Calculated properties

[r2SCAN on HSE06 geometries] wurtzite aluminum nitride, carbon at an interstitial site, charge 0, spin 1, about Cs symmetry, nucleus: Al with 4 N at 1.92 to 1.96 Å, 2.49 Å from the atom with the most spin (remark: the ground state is unsure): quadrupole coupling eQVzz/h of ²⁷Al = 4.58 MHz, net spin on the atom (in its Voronoi cell) = 0.022 electrons
[HSE] alpha-alumina in R-3c, tin on the aluminum site, charge 0, spin 1/2, about C3 symmetry, nucleus: Al with 6 O at 1.82 to 1.99 Å, 3.19 Å from the atom with the most spin, mean of 3 alike (remark: this charge is never the stable one): quadrupole coupling eQVzz/h of ²⁷Al = -3.58 MHz, field-gradient asymmetry η = 0.89, net spin on the atom (in its Voronoi cell) = 0.000 electrons